HSE predicts that YGa2AlAs4 in I-42m has a calculated minimum vertical band gap of 1.464 eV, an arithmetic mean of the Voigt and Reuss shear moduli of 20.55 GPa, a Young's modulus (Voigt–Reuss–Hill average) of 55.66 GPa, a stiffness matrix element C11 of 84.79 GPa, a stiffness matrix element C12 of 52.39 GPa and a stiffness matrix element C13 of 52.74 GPa. HSE gives SrCu2SiSe2Te2 in C2 a calculated E_gap of 1.71 eV. r²SCAN predicts that strontium orthovanadate (Sr3V2O8) in R-3m (biaxial ε∥ = -1.5%, (10-10) plane) has a lowest q = 0 optical phonon frequency ν_opt (minus sign if imaginary) of -70.17 cm^-1, an average electronic part of the relative permittivity of 3.617 and a long-wavelength index of refraction (isotropic average) of 1.902. GGA-PBEsol predicts that InAlPSb in R3m (uniaxial [1-100] strain of -1.2%) (remark: doubtful: differences from other cells or methods may come from unequal k-meshes, smearings or other settings) has a lowest q = 0 optical phonon frequency ν_opt (minus sign if imaginary) of 29.62 cm^-1. HSE predicts that CoZn3 in I4/mmm (constrained to the CoPt3 lattice) has a calculated E_gap of 0.00 eV. r²SCAN gives NaInZrSe3 in P21/m an average of the 8 shortest interatomic distances from the Na site of 3.275 Å. PET-OMat-S (machine-learned potential) predicts that Sc2HfGa5 in I4mm has a lowest q = 0 optical phonon frequency ν_opt (minus sign if imaginary) of 55.61 cm^-1. GGA-PBEsol gives HfZr2TiO8 in Pm (at 1.5 GPa) a cell volume per atom of 19.5 Å^3/atom.